{"formula": "Ag1 In3 Sr2", "sg": "Cm", "xc": "DFT (r2SCAN)", "C_abs/V of a small sphere in water (400–700 nm) [μm²/μm³]": 18, "C_abs/V of a small sphere in water (700–1350 nm) [μm²/μm³]": 5.2}
{"formula": "Ag1 Hf1 Mg1 Sc1", "sg": "P4mm", "xc": "DFT (r2SCAN)", "C_abs/V of a small sphere in water (400–700 nm) [μm²/μm³]": 17, "C_abs/V of a small sphere in water (700–1350 nm) [μm²/μm³]": 4.2}
{"formula": "Ag2 Al2 Au7", "sg": "Imm2", "xc": "DFT (r2SCAN)", "C_abs/V of a small sphere in water (400–700 nm) [μm²/μm³]": 22, "C_abs/V of a small sphere in water (700–1350 nm) [μm²/μm³]": 2.2}
{"formula": "B6 Sc1 Ta2", "sg": "P6/mmm", "xc": "DFT (r2SCAN)", "C_abs/V of a small sphere in water (400–700 nm) [μm²/μm³]": 16, "C_abs/V of a small sphere in water (700–1350 nm) [μm²/μm³]": 5.9}
{"formula": "ordered Hf0.25Zr0.75C", "sg": "Pm-3m", "xc": "DFT (r2SCAN)", "C_abs/V of a small sphere in water (400–700 nm) [μm²/μm³]": 16, "C_abs/V of a small sphere in water (700–1350 nm) [μm²/μm³]": 6.5}
{"formula": "Ga2 Pt1 Sc2", "sg": "P4/mbm", "xc": "DFT (r2SCAN)", "C_abs/V of a small sphere in water (400–700 nm) [μm²/μm³]": 16, "C_abs/V of a small sphere in water (700–1350 nm) [μm²/μm³]": 7.3}
{"formula": "B1 Ni3", "sg": "P2_1/m", "xc": "DFT (r2SCAN)", "C_abs/V of a small sphere in water (400–700 nm) [μm²/μm³]": 21, "C_abs/V of a small sphere in water (700–1350 nm) [μm²/μm³]": 4.5}
{"formula": "Cr1 Zn12", "sg": "I4/mmm", "xc": "DFT (r2SCAN)", "C_abs/V of a small sphere in water (400–700 nm) [μm²/μm³]": 7.7, "C_abs/V of a small sphere in water (700–1350 nm) [μm²/μm³]": 3.0}
{"formula": "Bi2 Ca2 Sn1", "sg": "P6_3/mmc", "xc": "r²SCAN+rVV10", "C_abs/V of a small sphere in water (400–700 nm) [μm²/μm³]": 17, "C_abs/V of a small sphere in water (700–1350 nm) [μm²/μm³]": 4.6}
{"formula": "Al5 Ba4 Ca1 Sn1", "sg": "P-6m2", "xc": "DFT (r2SCAN)", "C_abs/V of a small sphere in water (400–700 nm) [μm²/μm³]": 16, "C_abs/V of a small sphere in water (700–1350 nm) [μm²/μm³]": 4.4}
{"formula": "BaSrCuGe3", "sg": "Fmmm", "xc": "DFT (r2SCAN)", "C_abs/V of a small sphere in water (400–700 nm) [μm²/μm³]": 12, "C_abs/V of a small sphere in water (700–1350 nm) [μm²/μm³]": 5.1}
{"formula": "C2 Nb4 Si1 Sn1", "sg": "P-6m2", "xc": "DFT (r2SCAN)", "C_abs/V of a small sphere in water (400–700 nm) [μm²/μm³]": 13, "C_abs/V of a small sphere in water (700–1350 nm) [μm²/μm³]": 5.3}
{"formula": "Au1 Ca1 Ge1 La1", "sg": "F-43m", "xc": "DFT (r2SCAN)", "C_abs/V of a small sphere in water (400–700 nm) [μm²/μm³]": 17, "C_abs/V of a small sphere in water (700–1350 nm) [μm²/μm³]": 6.1}
{"formula": "La1 N2 Ta1", "sg": "Pnma", "xc": "DFT (r2SCAN)", "C_abs/V of a small sphere in water (400–700 nm) [μm²/μm³]": 21, "C_abs/V of a small sphere in water (700–1350 nm) [μm²/μm³]": 7.2}
{"formula": "In1 La2 Pd9", "sg": "Cmmm", "xc": "DFT (r2SCAN)", "C_abs/V of a small sphere in water (400–700 nm) [μm²/μm³]": 17, "C_abs/V of a small sphere in water (700–1350 nm) [μm²/μm³]": 4.3}
{"formula": "Fe3 Rh1 Zr2", "sg": "P6_3/mmc", "xc": "DFT (r2SCAN)", "C_abs/V of a small sphere in water (400–700 nm) [μm²/μm³]": 11, "C_abs/V of a small sphere in water (700–1350 nm) [μm²/μm³]": 3.1}
{"formula": "B2 C1 Ca1 Pt2", "sg": "I4/mmm", "xc": "DFT (r2SCAN)", "C_abs/V of a small sphere in water (400–700 nm) [μm²/μm³]": 15, "C_abs/V of a small sphere in water (700–1350 nm) [μm²/μm³]": 6.1}
{"formula": "ordered Mg0.2Zn0.8Zr", "sg": "P4/mmm", "xc": "DFT (r2SCAN)", "C_abs/V of a small sphere in water (400–700 nm) [μm²/μm³]": 13, "C_abs/V of a small sphere in water (700–1350 nm) [μm²/μm³]": 4.4}
{"formula": "La2Cu3InGe4", "sg": "P-4m2", "xc": "DFT (r2SCAN)", "C_abs/V of a small sphere in water (400–700 nm) [μm²/μm³]": 13, "C_abs/V of a small sphere in water (700–1350 nm) [μm²/μm³]": 4.9}
{"formula": "As4 La1 Sr2 Zn2", "sg": "C2/m", "xc": "r²SCAN+rVV10", "C_abs/V of a small sphere in water (400–700 nm) [μm²/μm³]": 6.2, "C_abs/V of a small sphere in water (700–1350 nm) [μm²/μm³]": 2.5}
{"formula": "Mg2Ir2Si", "sg": "Immm", "xc": "DFT (r2SCAN)", "C_abs/V of a small sphere in water (400–700 nm) [μm²/μm³]": 19, "C_abs/V of a small sphere in water (700–1350 nm) [μm²/μm³]": 10}
{"formula": "Al2 Pd2 Ti3", "sg": "R-3m", "xc": "DFT (r2SCAN)", "C_abs/V of a small sphere in water (400–700 nm) [μm²/μm³]": 15, "C_abs/V of a small sphere in water (700–1350 nm) [μm²/μm³]": 5.1}
{"formula": "Nb3 Re1 Ta4", "sg": "P4/mmm", "xc": "DFT (r2SCAN)", "C_abs/V of a small sphere in water (400–700 nm) [μm²/μm³]": 13, "C_abs/V of a small sphere in water (700–1350 nm) [μm²/μm³]": 5.3}
{"formula": "Be2 Re1", "sg": "P6_3/mmc", "xc": "DFT (r2SCAN)", "C_abs/V of a small sphere in water (400–700 nm) [μm²/μm³]": 13, "C_abs/V of a small sphere in water (700–1350 nm) [μm²/μm³]": 4.3}
{"formula": "As1 B2 Mg2 Ni5", "sg": "P4/mbm", "xc": "DFT (r2SCAN)", "C_abs/V of a small sphere in water (400–700 nm) [μm²/μm³]": 19, "C_abs/V of a small sphere in water (700–1350 nm) [μm²/μm³]": 6.1}
{"formula": "Ag1 Pd1 Y1", "sg": "Cmcm", "xc": "DFT (r2SCAN)", "C_abs/V of a small sphere in water (400–700 nm) [μm²/μm³]": 27, "C_abs/V of a small sphere in water (700–1350 nm) [μm²/μm³]": 5.5}
{"formula": "Al1 Rh2 Zn1", "sg": "Pmma", "xc": "DFT (r2SCAN)", "C_abs/V of a small sphere in water (400–700 nm) [μm²/μm³]": 18, "C_abs/V of a small sphere in water (700–1350 nm) [μm²/μm³]": 7.5}
{"formula": "Au6 Ba2 Ge1 Si1", "sg": "C2/m", "xc": "DFT (r2SCAN)", "C_abs/V of a small sphere in water (400–700 nm) [μm²/μm³]": 24, "C_abs/V of a small sphere in water (700–1350 nm) [μm²/μm³]": 6.3}
{"formula": "Ba1 Bi1 O3", "sg": "Imma", "xc": "DFT (r2SCAN)", "C_abs/V of a small sphere in water (400–700 nm) [μm²/μm³]": 5.9, "C_abs/V of a small sphere in water (700–1350 nm) [μm²/μm³]": 33}
{"formula": "Mg1 Ni5 Ti4", "sg": "P4/mmm", "xc": "DFT (r2SCAN)", "C_abs/V of a small sphere in water (400–700 nm) [μm²/μm³]": 11, "C_abs/V of a small sphere in water (700–1350 nm) [μm²/μm³]": 9.2}
{"formula": "As1 La1 Ni1", "sg": "P-6m2", "xc": "DFT (r2SCAN)", "C_abs/V of a small sphere in water (400–700 nm) [μm²/μm³]": 16, "C_abs/V of a small sphere in water (700–1350 nm) [μm²/μm³]": 5.6}
{"formula": "Y1 Zn3", "sg": "Cmcm", "xc": "DFT (r2SCAN)", "C_abs/V of a small sphere in water (400–700 nm) [μm²/μm³]": 15, "C_abs/V of a small sphere in water (700–1350 nm) [μm²/μm³]": 5.3}